Calculated properties

Within HSE06 on r2SCAN geometries, Pb-doped β-Ga$_{2}$O$_{3}$ (C2/m, 8.33% of Ga sites substituted, 3.2×10²¹ cm⁻³) (periodic array of neutral dopants, site beside 6 O, at the undoped r2SCAN lattice, site symmetry m, no spin-orbit coupling) (remark: not checked against measurements; the conduction band edge is ill-defined) is found to have a shift on doping of the lowest level into which the conduction band edge splits (majority spin) of -2.138 eV, a spectral weight of the lowest level into which the conduction band edge splits (majority spin) of 48 %, a shift on doping of the second-lowest level into which the conduction band edge splits (majority spin) of 0.982 eV and a spectral weight of the second-lowest level into which the conduction band edge splits (majority spin) of 48 %.